Computed values

r2SCAN predicts that Ca$_2$RhCu$_2$ (space group Immm) has a net magnetic moment μ of 0.0 μB/atom.
PBEsol gives the (3 1 0) face of B2 LiPd a γ$_{surf}$ of 1.3 J/m².
r2SCAN predicts that DyRhZn (space group Pnma) has a ρ of 9.93 g/cm^3, a ΔE vs. competing phases of -24 meV/atom and a N(E$_F$) of 0.44 per eV per atom.
r2SCAN gives L12 Fe$_3$Ge an elongation of the equilibrium crystal habit of 1, a Wulff shape flatness of 1, a percentage of total facet area from the dominant form in the equilibrium morphology of 44 %, a ⟨γ⟩_Wulff of 1.91 J/m², a formation energy E$_f$ of 5 nm NPs of 0.109 eV per atom and an ECS sphericity of 0.95.
HSEsol predicts that Mg$_7$HgGa$_{16}$Te$_{16}$Se$_{16}$ (space group C2) has a calculated SOC-corrected band gap of 2.00 eV, a ρ of 5.05 g/cm^3 and a ΔE vs. competing phases of 33 meV/atom.
r2SCAN+D4 gives 1T-PtSe$_2$ a net magnetic moment μ of 0.0 μB/atom.
r2SCAN gives Y$_{36}$TaW$_5$O$_{72}$ (space group P-1) a calculated bandgap of 0.0 eV.
r2SCAN+rVV10 gives PdF2-type MgF$_2$ a K$_0$ of 119 GPa. When it is measured, the bulk modulus is 123 GPa (PdF2 type).